Within DD-PBE0 on HSE06 geometries, an O interstitial (O_{i}) in hexagonal lanthanum(III) oxide (charge +1, spin 1/2, about Ci symmetry, nucleus: La with 7 O at 2.28 to 2.73 Å, 2.55 Å from the atom with the most spin, mean of 2 alike) (remark: this charge is never the stable one; the isotropic part lacks core polarization) is found to have an isotropic hyperfine constant a_iso of ¹³⁹La of 16.4 MHz and an anisotropic ¹³⁹La hyperfine coupling constant b (A∥ = a + 2b) of 21.0 MHz.